{"compound": "TiGeVO6", "space_group": "Pna2_1", "method": "r2SCAN+U", "remark": "the magnetic order is undecided", "magnetization M [μ_B/atom]": 0.11}
{"compound": "BaLa2Nb2WO12", "space_group": "C2/c", "method": "r2SCAN", "magnetization M [μ_B/atom]": 0.00}